Computed values

Formula, Symmetry, Case, Functional, Result
SnZr2SiTe2, P-4m2, "Hf replacing Zr, 1 in 8", DFT (r2SCAN), cell parameter a 3.940 Å; unit-cell parameter c 8.795 Å; mean distance between the dopant and its 9 nearest neighbours 3.000 Å; ΔV_atom/V_atom -0.330 %
Y2IrNi3As4, P-4m2, "Si substituting for As (site 1 of 3), 1 in 16", DFT-LDA, density of states N(E) averaged over approximately E_F ± 0.4 eV 0.504 states/eV per atom
Li6Co4TiHf5, Amm2, -, OFR2, theoretical bandgap 0.00 eV
L10 PtCo, -, "Mn replacing Pt, 25% Mn", v2-sregTM, density of states N(E) averaged over approximately E_F ± 0.4 eV 0.818 states/eV per atom; near-E_F spin polarization -51.35 %; net μ_spin per cell 12.53 μ_B; largest local spin magnetic moment μ_spin 3.619 μ_B